C4H5N3O2 in P1, +3% uniaxial strain along [100] | rVV10 | directionally averaged hole effective mass (harmonic mean) 1.417 m_e